DFT results

Mg2NiO4 [Imma]; DFT (r2SCAN); electron effective mass 0.96 electron masses
Hg2Zn2SeTe3 [P-4m2]; AK13; electron effective mass 0.08 electron masses
CH7Ga3O [P-1]; r2SCAN+D3(BJ) (remark: doubtful); electron effective mass 1.29 electron masses
CaTiGe2O7 [C2]; DFT (r2SCAN) (remark: doubtful); electron effective mass 2.84 electron masses